Simulation summary

With GGA-PBE, we obtain for the trigonal Pt₃Ti₃Ge₂Si (112̄0) surface (space group P3m1) (6.3 Å thin film) a ⟨dNN⟩ of 2.513 angstrom, a film thickness t from the outermost nuclear positions of 4.550 angstrom and a min. internuclear distance of 2.421 angstrom.

With GGA-PBE, we obtain for the monoclinic Ir₂GeSi (100) surface (space group P2₁) (4.8 Å thin film) a ⟨dNN⟩ of 2.466 angstrom, a film thickness t from the outermost nuclear positions of 3.303 angstrom and a min. internuclear distance of 2.403 angstrom.

Calculations on the orthorhombic MoW₂Si₆ (001) surface (space group C222) (19.9 Å thin film) with GGA-PBE yield a ⟨dNN⟩ of 2.528 angstrom, a film thickness t from the outermost nuclear positions of 17.81 angstrom and a min. internuclear distance of 2.441 angstrom.

With r2SCAN meta-GGA, we obtain for the monoclinic NbO₂ (100) surface (space group C2/m) (12.2 Å thin film) a ⟨dNN⟩ of 1.916 angstrom, a film thickness t from the outermost nuclear positions of 11.91 angstrom and a min. internuclear distance of 1.777 angstrom.

Calculations on the trigonal ZnSrBaAs₂ (112̄0) surface (space group P3m1) (6.6 Å thin film) with GGA-PBEsol yield a ⟨dNN⟩ of 2.725 angstrom, a film thickness t from the outermost nuclear positions of 5.889 angstrom and a min. internuclear distance of 2.319 angstrom.

Calculations on the (110) surface of WCoCuAl (space group P4mm) (5.9 Å film) with GGA-PBEsol yield a ⟨dNN⟩ of 2.424 angstrom, a film thickness t from the outermost nuclear positions of 4.340 angstrom and a min. internuclear distance of 2.311 angstrom.

With r2SCAN meta-GGA, we obtain for the (11-20) surface of silver subfluoride (Ag2F) (space group P-3m1) (7.4 Å film) a ⟨dNN⟩ of 2.428 angstrom, a film thickness t from the outermost nuclear positions of 6.100 angstrom and a min. internuclear distance of 2.411 angstrom.

Calculations on a sheet of Hf2Zr2Te5Se3 with GGA-PBE yield a ⟨dNN⟩ of 2.774 angstrom, a thickness between the outermost atoms of 3.693 angstrom, a unit-cell parameter a of 7.767 angstrom, a lattice parameter b of 13.50 angstrom and a mean separation ⟨d⟩ between tellurium and its 3 closest neighbors of 2.911 angstrom.

Calculations on the monoclinic B₂NAs (010) surface (space group C2/m) (3.9 Å thin film) with GGA-PBE yield a ⟨dNN⟩ of 1.546 angstrom, a film thickness t from the outermost nuclear positions of 2.769 angstrom and a min. internuclear distance of 1.336 angstrom.

Calculations on the orthorhombic CuAl (001) surface (space group Pmmn) (15.5 Å thin film) with GGA-PBE yield a ⟨dNN⟩ of 2.567 angstrom, a film thickness t from the outermost nuclear positions of 14.18 angstrom and a min. internuclear distance of 2.554 angstrom.

Calculations on the rhombohedral B₂NP (112̄0) surface (space group R3m) (4.3 Å thin film) with GGA-PBEsol yield a ⟨dNN⟩ of 1.610 angstrom, a film thickness t from the outermost nuclear positions of 3.603 angstrom and a min. internuclear distance of 1.447 angstrom.

Calculations on the tetragonal FeNi₃ (100) surface (space group I4/mmm) (5.3 Å thin film) with GGA-PBE yield a ⟨dNN⟩ of 2.463 angstrom, a film thickness t from the outermost nuclear positions of 3.514 angstrom and a min. internuclear distance of 2.458 angstrom.